Q: What does DFT-r2SCAN give for Bi at the coincidence interface of Cu(001) with TiN(001) (most stable site, one solute atom per 0.83 nm², matched at 13:9 surface cells, rotated by 33.7°, TiN strained by 1.5% and 1.5%) (remark: an idealized interface, with no sites tried inside the TiN)?
A: The shortest Bi-Cu distance from the solute is 2.67 Å, the q_Bader of the Bi solute is 0.18 e and the Voronoi volume V_V of solute Bi is 15.7 Å^3.

Task: estimate the r²SCAN on HSE06 geometries result for Zn at the Hf position in ordered Hf₀.₅Zr₀.₅O₂ (space group Pc, monoclinic) (polar orthorhombic phase, Hf and Zr in alternate (001) planes, charge -1, spin 1/2, about C1 symmetry, nucleus: Zn with 6 O at 2.09 to 2.26 Å, part of the defect, 2.09 Å from the atom with the most spin) (remark: this charge is never the stable one).
Answer: local spin population from Voronoi analysis 0.000 electrons

Q: What does DFT-r2SCAN give for an NbOI2-type monolayer of NbOF2 (relaxed from a polar start) (remark: the same calculation in r2SCAN+rVV10 missed its lab check; another form is lower than the polar one)?
A: The chain-axis polar displacement of the metal ions is 0.096 Å.

Task: estimate the DFT-PBEsol result for the band of the bend of CH bonded to two C and Hf (the 4th highest in wavenumber of 4 such; 4 modes per cell) at the reacting site after the step O-H* + Hf(MeCp)2Me(OMe) → O-Hf(MeCp)2Me* + MeOH on Q³ α-cristobalite SiO₂(101) surface (4.9 SiOH nm⁻²) (1.6 nm² surface cell) (remark: such values missed their lab check in r2SCAN+rVV10; the product may have lower forms).
Answer: intensity-weighted band centre (harmonic) 784 1/cm

Task: estimate the LAK on r²SCAN geometries result for an O atom (bonded to 2 In and 2 Ga at 1.91 to 2.44 Å) in a-InGaO (In:Ga = 1:1) (non-defective cell, melt-quench realization 6) (remark: such values missed their lab check; a learned potential made the glass; the sign means little, as η is near 1).
Answer: ¹⁷O C_Q -2.16 MHz

Task: estimate the DFT-HSE06 result for Mo at the Al position in α-alumina (charge -1, spin 1, about C3 symmetry, nucleus: O with 4 Al at 1.85 to 1.98 Å, 3.8 Å from the atom with the most spin, mean of 3 alike).
Answer: ¹⁷O isotropic hyperfine coupling constant -0.96 MHz, ¹⁷O dipolar hyperfine coupling T (A∥ = a_iso + 2T) -0.22 MHz, ¹⁷O C_Q 2.38 MHz, asymmetry parameter η 0.40 and local spin population from Voronoi analysis 0.001 electrons

Q: What does r²SCAN+rVV10//rev-vdW-DF2 give for the reaction CH2CCHC(CH2)OH* → CH2CCHC(CH2)O* + H* on Ni/Si-terminated NiSi(010) (axes b < a < c) (remark: not checked against measurements)?
A: The reaction energy for separately adsorbed reactants and products is -0.92 eV.

Task: estimate the r²SCAN+rVV10 result for the band of the rock of NH2 bonded to Si (2 modes per cell) at the reacting site before the step N-H* + SiMe3(NMe2) → N-SiMe3* + HNMe2 on β-Si₃N₄(10-10) with surface densities of 4.5 nm⁻² for NH₂ and 4.5 nm⁻² for NH (1.3 nm² surface cell) (remark: such values missed their lab check in r2SCAN+rVV10).
Answer: intensity-weighted band centre (harmonic) 933 1/cm and harmonic wavenumber with deuterium substituted for hydrogen 733 1/cm

Task: estimate the harmonic transition-state theory on rev-vdW-DF2 result for the formation of CH₃CH(CH₂)OH* and H* from CH₃CH(CH₃)OH* on the Ru(0001) slab with Cp preadsorbed at a surface density of 1.9 nm⁻² (supercell area of 1.59 nm²) (remark: this method missed its lab check on clean surfaces' barriers; may be too fast, as any rise to the separated fragments isn't counted).
Answer: log10(k_1/s⁻¹), forward step, T = 200 °C 6.2, log10(k_1/s⁻¹), forward step, T = 300 °C 7.2 and log10(k_1/s⁻¹), forward step, T = 400 °C 7.9

Q: What does HSE06 on r²SCAN geometries give for a Ga atom (bonded to 5 O; to 4 O without the defect; 2.35 Å from the defect) at interstitial H (charge +1; as a hydroxyl; nearest metals Ga at 2.3 Å, Ga at 2.4 Å, Ga at 2.7 Å, Ga at 2.9 Å and Ga at 3.1 Å) in a-GaZnO (Ga:Zn = 5:1) (remark: such values missed their lab check; a learned potential made the glass)?
A: The gallium-71 quadrupolar coupling C_Q is -10.0 MHz.

Task: estimate the transition-state theory on rev-vdW-DF2 with r²SCAN+rVV10's prefactor result for a single Ga atom adsorbed on clean AlN(10-10) (remark: the same calculation in r2SCAN+rVV10 missed its lab check on barriers; only a scale, as the barrier is under 3 kT).
Answer: adatom hop rate per path along the easy diffusion direction at 400 °C 1.5e+11 s⁻¹

Task: estimate the rev-vdW-DF2 result for cyclo[CCHCH2CH2CHCHCHCH] adsorbed on Al/Cu-terminated θ-CuAl2(101).
Answer: d(C_ads–Al_surf), shortest 2.02 Å, d(C_ads–Cu_surf), shortest 2.15 Å and maximum C–C bond distance in the adsorbate 1.54 Å

Task: estimate the DFT-HSE06 result for N on O's site near the interface of Al2O3 on Al0.25Ga0.75N(0001) (1.7 Å into the amorphous Al2O3 from interface 2, the N face, (000-1), of Al0.25Ga0.75N against Al2O3, at a site bonded to 3 Al) (remark: one site in one model; a metastable level; this method missed its lab check).
Answer: energy of the +1/0 transition level relative to the valence-band edge of Al₀.₂₅Ga₀.₇₅N 0.45 eV, trap level (+1/0) below E_C of Al₀.₂₅Ga₀.₇₅N 3.27 eV, ε(+1/0) − E_VBM, a-Al₂O₃ 1.34 eV and depth of the (+1/0) defect level below the conduction band edge of amorphous Al₂O₃ 4.10 eV

Task: estimate the HSE06-D3(BJ)//r²SCAN+rVV10 result for the etch step (*Si)2(*SiBr)SiBr + NH3(g) → (*Si)2(*SiBr)Si(NH2) + HBr(g) (NH3 replacing Br) on (100) silicon with a 2×1 dimer reconstruction and every dimer atom singly Br-terminated (cell area 1.18 nm²) (remark: not checked against measurements).
Answer: reactant adsorption energy (negative if bound) -0.17 eV, overall reaction energy (isolated reactants to isolated products) 0.51 eV, reaction energy before product desorption (relative to isolated reactants) 0.28 eV and desorption energy of the gas-phase product 0.23 eV

Q: What does rev-vdW-DF2 give for the reaction SiF2* → SiF* + F* on Pt(111)?
A: The F-Si bond length in the transition state (breaking bond) is 2.81 Å, the magnitude of the TS imaginary frequency with the slab atoms held fixed is 25 1/cm, the total net Bader charge of the adsorbed species in the TS geometry is 0.79 e and the change in forward activation energy on including zero-point energy is -0.03 eV.

Q: What does PBEsol on r²SCAN geometries give for amorphous Ru₄₆W₂₈N₂₆ with one added Zr atom (initially placed in the largest voids and relaxed, averaged over sites) (remark: the same calculation in r2SCAN missed its lab check; a learned potential made the glass; other atoms move most in some hops; single hops understate the barrier to diffusion)?
A: The energy barrier of the most facile single hop is 1.65 eV and the transition-state solution energy for the easiest hop, relative to bulk zirconium is -0.58 eV.

Task: estimate the r²SCAN+rVV10 result for monoclinic (P21/c) Hf0.5Zr0.5O2 with Pr on 6.25% of the cation sites and compensating vacancies on 1.56% of the O sites (stress-free, one quasi-random Hf15Zr15Pr2O63 cell).
Answer: CN_eff(Pr) 6.8, average bond length of Pr 2.351 Å, CN_eff(Hf) 6.6, average bond length of Hf 2.127 Å, CN_eff(Zr) 6.5 and average bond length of Zr 2.137 Å

Task: estimate the DFT-HSE06 result for F on O's site next to Lu on Hf's site in monoclinic HfO2 (space group P21/c) (on the O site with 3 Hf neighbours at a mean 2.08 Å, net spin 0 μB at charge 0 and 1 μB at charge -1) (remark: depends on the cell's size; from an extrapolated curve; such values missed their lab check).
Answer: structural relaxation energy of the q = -1 state from the atomic positions of the q = 0 state 0.76 eV and S_HR in charge state -1, from the geometry of charge state 0 19

Task: estimate the DFT-HSE06 result for a Ga vacancy defect in gallium antimonide (M_tot = 1 μ_B at q = -2, M_tot = 0 μ_B at q = -3) (remark: such values missed their lab check).
Answer: structural relaxation energy of the q = -2 state from the atomic positions of the q = -3 state 0.06 eV, S_HR in charge state -2, from the geometry of charge state -3 6.3, energy of the effective phonon mode at charge -2, 1D configuration coordinate for the -2/-3 transition 9 meV, structural relaxation energy of the q = -3 state from the atomic positions of the q = -2 state 0.08 eV, S_HR in charge state -3, from the geometry of charge state -2 7.8 and energy of the effective phonon mode at charge -3, 1D configuration coordinate for the -2/-3 transition 10 meV

Task: estimate the rev-vdW-DF2 result for an ordered monolayer of the silanetriol C11H27NO3Si (O-H* + R-Si(OH)3 → O-Si(OH)2R* + H2O, R = 11-aminoundecyl) on 4H-SiC(0001) surface with 1 ML OH (one per outermost Si atom) (remark: this kind of calculation missed its lab check; on the hexagonally stacked one of this polytype's two terraces; the silanes aren't cross-linked).
Answer: optimal packing density among 3.49, 4.07 and 4.88 (lowest energy per molecule) 4.07 molecules/nm²

Task: estimate the rev-vdW-DF2 result for the reaction SiH2Cl2* → SiH2Cl* + Cl* on Si-terminated NbSi2(10-12) precovered with 13.7 Si per nm² (1.53 nm² cell) (remark: this method missed its lab check on clean surfaces' barriers; the layer has a lower arrangement that the search missed; it binds differently on the clean surface).
Answer: ΔΔE_TS (covered − clean, each vs. gas phase) 0.90 eV

Task: estimate the DFT-r2SCAN result for an O atom (bonded to 2 Ga and 2 Zn; 2.92 Å from the defect) at interstitial H (charge +1; as a hydroxyl; nearest metals Zn at 2.3 Å, Ga at 2.6 Å, Ga at 2.6 Å, Zn at 2.6 Å and Zn at 2.7 Å) in a-GaZnO (Ga:Zn = 1:1) (remark: not checked against measurements; a learned potential made the glass; without the cell's charged background, about 0.2 eV higher per unit of positive charge; with the core hole its sign may differ).
Answer: initial-state chemical shift of the O 1s binding energy from its mean in the defect-free film -0.03 eV and defect-induced initial-state shift in the O 1s binding energy of the same atom 0.03 eV

Task: estimate the r²SCAN with HSE06 band edges result for Se at the O position in magnesium aluminate spinel (remark: an unsure finite-size correction; a charge may not be stable; the host's gap may be too narrow).
Answer: transition level ε(4+/3+) measured from the VBM 1.18 eV, transition level ε(4+/3+) measured down from the CBM 6.00 eV, transition level ε(3+/2+) measured from the VBM 1.19 eV and transition level ε(3+/2+) measured down from the CBM 5.99 eV

Task: estimate the DFT-PBEsol result for tungsten at the coincidence-lattice interface of iridium (111) with the tantalum-terminated (0001) face of WC-type TaN (1 solute per 1.02 nm², 16:13 surface unit cell match, twist angle 13.9°, TaN strain 2.7% and 2.7%) (remark: the same calculation in r2SCAN missed its lab check; an idealized interface, with no sites tried inside the TaN; the conductor would break within itself first).
Answer: change in Griffith work of interfacial separation per solute atom (Rice-Wang, negative if embrittling), solute on the TaN fracture surface 2.82 eV

Q: What does HSE06 on r²SCAN geometries give for a Ga atom (neighbours O at 1.85, 1.85, 1.87 and 1.87 Å; nearest metal Ga at 3.07 Å; 2.13 Å from the defect) at an O vacancy (charge +2; the missing O was bonded to 3 Ga; nearest metals Ga at 1.6 Å, Ga at 2.0 Å, Ga at 2.1 Å, In at 2.9 Å and Ga at 3.6 Å) in amorphous In-Ga oxide (In:Ga = 1:5) (remark: such values missed their lab check; a learned potential made the glass)?
A: The gallium-71 quadrupolar coupling C_Q is 25.6 MHz and the electric field gradient asymmetry parameter is 0.04.

Q: What does rev-vdW-DF2 give for the elementary step cyclo[CH₂CH₂CH₂CH₂CH₂CH₂]* → cyclo[CH₂CH₂CH₂CH₂CH₂CH]* + H* on tetragonal MoSi₂(110) with mixed Mo/Si termination?
A: The C-H bond length in the transition state (breaking bond) is 1.77 Å, the magnitude of the TS imaginary frequency with the slab atoms held fixed is 530 1/cm, the total net Bader charge of the adsorbed species in the TS geometry is -0.52 e and the change in forward activation energy on including zero-point energy is -0.15 eV.

Task: estimate the LAK with a full core hole on r²SCAN geometries result for an O atom (of a hydroxyl; neighbours Ga at 1.87 Å (which has 5 O), Zn at 2.05 Å (4 O); H at 1.022 Å; 1.02 Å from the defect) at interstitial H (charge +1; as a hydroxyl; nearest metals Ga at 2.4 Å, Ga at 2.5 Å, Zn at 2.6 Å, Zn at 2.7 Å and Ga at 2.9 Å) in amorphous oxide with a metal composition of In:Ga:Zn = 1:3:6 (remark: such values missed their lab check; a learned potential made the glass).
Answer: O K-edge onset energy relative to that of the same atom in the defect-free cell 1.37 eV and change in oxygen K-edge X-ray absorption centroid energy from that of the same atom without the defect 0.86 eV

Q: What does DFT-r2SCAN give for a Rh interstitial in gallium arsenide (q = -1)?
A: The Bader atomic charge at a single As site (distance to defect centre: 4.6 Å) is -0.65 e.

Task: estimate the LAK on r²SCAN geometries result for an In atom (bonded to 6 O; 2.53 Å from the defect) at interstitial H (charge -1; as a hydroxyl; nearest metals In at 2.2 Å, In at 2.5 Å, Zn at 2.5 Å, In at 2.9 Å and Zn at 3.2 Å) in a-InZnO (In:Zn = 2:1) (remark: such values missed their lab check, which had only other elements; a learned potential made the glass; it may ionize in a larger cell; metals trap two of the electrons, and in HSE06 such forms are almost never as stable as charge +1).
Answer: indium-115 quadrupolar coupling C_Q 157 MHz

Task: estimate the r²SCAN+rVV10//rev-vdW-DF2 result for the transfer of one chlorine atom from SiH₃Cl* to the surface, leaving SiH₃*, on Co/Si-terminated CoSi(100) with Si preadsorbed at an areal density of 13.7 nm⁻² (supercell area of 1.17 nm²) (remark: not checked against measurements; the slab's lower magnetic state isn't used).
Answer: reaction energy for separately adsorbed reactants and products -1.14 eV

Q: What does PBEsol ΔSCF on r²SCAN+rVV10 geometries give for an Al atom (bonded to O and 2 C, and to 2 W of the surface) of intact adsorbed AlMe2(OiPr) on bare W(110) (coverage 0.88 per nm²) (remark: its lab check passed, but had no case like this; its calibration, in a metal, may not carry over; at best metastable, as a reacted form is lower)?
A: The BE(Al 2p3/2) relative to the Fermi edge with single-line experimental calibration is 72.71 eV.

Q: What does one-shot HSE06 on r²SCAN+rVV10 orbitals and geometries give for an unsupported 6-cation-layer HfO₂ (-111) slab cleaved from the monoclinic P21/c phase (2×1, no adsorbates, 2 La_Hf + 1 V_O / 87 Å², dopants mid-film) (remark: not checked against measurements; the k-mesh can miss a band edge)?
A: The ionization energy of the surface with the higher vacuum level is 7.61 eV, the ionisation potential referenced to the lower of the two faces' vacuum levels is 7.20 eV, the depth of the conduction band minimum below the higher of the two surface vacuum levels is 2.43 eV, the χ (surface with lower E_vac) is 2.02 eV and the calculated band-gap energy (counting any surface states) is 5.18 eV.